Formula  Symmetry  Method  Remark  Directionally averaged hole effective mass (harmonic mean) [mₑ]
Cd2Be4SOTe4  C2  DFT (LDA)  doubtful  0.274